Calculated properties

r2SCAN gives Sr16Bi7PdPtSc7O48 (P-1) a crystallographic density Dx of 6.47 g/cm3, a formation energy ΔEcp relative to the most competing phases of 7 meV atom⁻¹ and an E_coh of 5.28 eV atom⁻¹. r2SCAN gives Ca₂La₂NiO₆(O₂) (C2/m, no. 12) (no spin) a crystallographic density Dx of 5.66 g/cm3 and an E_coh of 5.67 eV atom⁻¹. r2SCAN predicts that Sc₂C (Fd3̄m, no. 227) has a crystallographic density Dx of 3.19 g/cm3, a formation energy ΔEcp relative to the most competing phases of -77 meV atom⁻¹, an E_coh of 5.80 eV atom⁻¹ and a density of states at the Fermi level of 0.55 per eV per atom. r²SCAN+rVV10 predicts that Sr₄As₂Te (I4̄2d, no. 122) has a crystallographic density Dx of 4.73 g/cm3, a formation energy ΔEcp relative to the most competing phases of -25 meV atom⁻¹ and an E_coh of 3.91 eV atom⁻¹. r2SCAN gives K2Ba10Sb(BO3)6I (I4/mcm) a crystallographic density Dx of 4.78 g/cm3, a formation energy ΔEcp relative to the most competing phases of 36 meV atom⁻¹ and an E_coh of 5.77 eV atom⁻¹. r2SCAN predicts that MoFeSi₂ (P2₁, no. 4) has a crystallographic density Dx of 6.63 g/cm3, a formation energy ΔEcp relative to the most competing phases of 146 meV atom⁻¹, an E_coh of 5.14 eV atom⁻¹ and a density of states at the Fermi level of 0.46 per eV per atom. r2SCAN gives Nb₂Mo₂Co₃NiSi₄ (P1, no. 1) a crystallographic density Dx of 8.06 g/cm3, a formation energy ΔEcp relative to the most competing phases of 37 meV atom⁻¹, an E_coh of 5.68 eV atom⁻¹ and a density of states at the Fermi level of 0.61 per eV per atom. r2SCAN predicts that Sr₂N (R3̄m, no. 166) has a crystallographic density Dx of 3.52 g/cm3, an E_coh of 3.48 eV atom⁻¹ and a density of states at the Fermi level of 0.289 per eV per atom. As measured, it has a density of 3.547 g/cm³ (X-ray). r²SCAN+rVV10 gives Rb4TiSiAs4 (I222) a crystallographic density Dx of 3.72 g/cm3, a formation energy ΔEcp relative to the most competing phases of -5 meV atom⁻¹ and an E_coh of 3.22 eV atom⁻¹. r²SCAN+D4 gives α-VTeO₄ a crystallographic density Dx of 5.12 g/cm3 and a formation energy ΔEcp relative to the most competing phases of 10 meV atom⁻¹. r2SCAN gives TiPt₂Zn (P4/mmm, no. 123) a crystallographic density Dx of 14.02 g/cm3, a formation energy ΔEcp relative to the most competing phases of 165 meV atom⁻¹, an E_coh of 5.12 eV atom⁻¹ and a density of states at the Fermi level of 0.50 per eV per atom. r2SCAN predicts that Zr₂BeGe₃Se (P4/nmm, no. 129) has a crystallographic density Dx of 6.71 g/cm3, a formation energy ΔEcp relative to the most competing phases of 42 meV atom⁻¹, an E_coh of 4.96 eV atom⁻¹ and a density of states at the Fermi level of 0.13 per eV per atom.